Simulation summary

monoclinic ZrO2 (P21/c), Hg on Zr's site, charge -1, spin 1/2, about C1 symmetry / r2SCAN on HSE06 geometries (remark: this charge is never the stable one) / combined contribution of all mercury atoms to the net spin magnetisation: 0.20 electrons / combined contribution of all oxygen atoms to the net spin magnetisation: 0.82 electrons / combined contribution of all zirconium atoms to the net spin magnetisation: -0.01 electrons